Computed values

NiTeO4 in P2_1/c, no. 14, neutral nickel-site vacancy / r2SCAN meta-GGA / vacancy-induced change in total magnetic moment 3.59 Bohr magnetons
UPt8 in I4/mmm, no. 139, neutral platinum-site vacancy / r2SCAN+rVV10 / vacancy-induced change in total magnetic moment 0.00 Bohr magnetons
Sr3AgSn3 in C2/m, no. 12, neutral tin-site vacancy / DFT (PBEsol) / vacancy-induced change in total magnetic moment 0.00 Bohr magnetons
Ti3GeO8 in C222, neutral O vacancy / r2SCAN meta-GGA / vacancy-induced change in total magnetic moment 0.00 Bohr magnetons
Rb3Au3I8 in C2/c, no. 15, neutral iodine-site vacancy / r2SCAN+rVV10 / vacancy-induced change in total magnetic moment 1 Bohr magnetons
Ti2VO5 in C2/c, neutral V vacancy / r2SCAN+U / vacancy-induced change in total magnetic moment 3 Bohr magnetons
FeCrTeO6 in P42nm, neutral Te vacancy / r2SCAN+U / vacancy-induced change in total magnetic moment 6 Bohr magnetons
Fe3Ir in Fm-3m, no. 225, neutral iron-site vacancy / r2SCAN meta-GGA / vacancy-induced change in total magnetic moment -2.18 Bohr magnetons
MgIrSn in Pnma, neutral Mg vacancy / r2SCAN meta-GGA / vacancy-induced change in total magnetic moment 0.00 Bohr magnetons
GdAuZn2 in Cmcm, no. 63, neutral gold-site vacancy / r2SCAN meta-GGA / vacancy-induced change in total magnetic moment 0.26 Bohr magnetons
La6SbBr8 in R-3, no. 148, neutral bromine-site vacancy / r2SCAN+rVV10 / vacancy-induced change in total magnetic moment 0.00 Bohr magnetons
CdZn2Te3 in Imm2, neutral Cd vacancy / r2SCAN+rVV10 / vacancy-induced change in total magnetic moment 0.00 Bohr magnetons
Dy2Ta3Ge4 in Pnma, no. 62, neutral tantalum-site vacancy / r2SCAN meta-GGA (remark: 4f moments left out) / vacancy-induced change in total magnetic moment 0.00 Bohr magnetons
Cd4SiSe6 in Cc, neutral Se vacancy / r2SCAN+rVV10 / vacancy-induced change in total magnetic moment 0.00 Bohr magnetons
Bi3SbTe2 in C2/c, no. 15, neutral tellurium-site vacancy / r2SCAN+rVV10 / vacancy-induced change in total magnetic moment 0.00 Bohr magnetons
Sr6HfO8 in Fm-3m, no. 225, neutral oxygen-site vacancy / r2SCAN meta-GGA / vacancy-induced change in total magnetic moment 0.00 Bohr magnetons
MgCdSe2 in Pna21, neutral Mg vacancy / r2SCAN meta-GGA / vacancy-induced change in total magnetic moment 0.00 Bohr magnetons
alpha-strontium metasilicate in C2/c, no. 15, neutral oxygen-site vacancy / r2SCAN0 / vacancy-induced change in total magnetic moment 0.00 Bohr magnetons
Hf9Mo4S in P63/mmc, neutral S vacancy / r2SCAN meta-GGA / vacancy-induced change in total magnetic moment 0.00 Bohr magnetons
Ba3Pd2Zn3 in Cmcm, neutral Zn vacancy / r2SCAN meta-GGA / vacancy-induced change in total magnetic moment 0.48 Bohr magnetons
NdAgSn in P6_3mc, no. 186, neutral tin-site vacancy / r2SCAN+rVV10 (remark: 4f moments left out) / vacancy-induced change in total magnetic moment 0.00 Bohr magnetons
Sr3Ag2 in R-3, no. 148, neutral strontium-site vacancy / r2SCAN meta-GGA / vacancy-induced change in total magnetic moment 0.07 Bohr magnetons
Sc6WO12 in R-3, no. 148, neutral scandium-site vacancy / r2SCAN meta-GGA / vacancy-induced change in total magnetic moment 1 Bohr magnetons
Mn3Fe3Ga2 in Pmmm, no. 47, neutral iron-site vacancy / r2SCAN meta-GGA / vacancy-induced change in total magnetic moment 2.7 Bohr magnetons
Er2Si2O7 in C2/m, neutral O vacancy / r2SCAN meta-GGA (remark: 4f moments left out) / vacancy-induced change in total magnetic moment 0.00 Bohr magnetons
Na2CuP in Cmcm, neutral Cu vacancy / r2SCAN meta-GGA / vacancy-induced change in total magnetic moment 0.96 Bohr magnetons
BeAl2SiN4 in I-42m, no. 121, neutral silicon-site vacancy / r2SCAN meta-GGA / vacancy-induced change in total magnetic moment 0.00 Bohr magnetons
PdV2O6 in C2/c, no. 15, neutral oxygen-site vacancy / r2SCAN+U / vacancy-induced change in total magnetic moment 0.00 Bohr magnetons
Ba5O4 in I4/m, no. 87, neutral oxygen-site vacancy / r2SCAN+rVV10 / vacancy-induced change in total magnetic moment 0.00 Bohr magnetons
yttrium orthoaluminate perovskite, neutral oxygen-site vacancy / r2SCAN meta-GGA / vacancy-induced change in total magnetic moment 0.00 Bohr magnetons
AlGeTe in R-3m, neutral Al vacancy / r2SCAN meta-GGA / vacancy-induced change in total magnetic moment 0.00 Bohr magnetons
In2GeTe in I-42d, neutral Te vacancy / r2SCAN meta-GGA / vacancy-induced change in total magnetic moment 0.00 Bohr magnetons